formula  case  theory  remark  net spin on the atom (in its Voronoi cell) [electrons]  net d spin on the atom (in its PAW sphere) [electrons]
baddeleyite-type HfO₂  W-O pair (W_{Hf}–Oᵢ), charge +1, spin 1/2, about C1 symmetry, nucleus: Hf with 7 O at 2.05 to 2.27 Å, 3.05 Å from the atom with the most spin  HSE06  this charge is never the stable one  -0.009  -0.008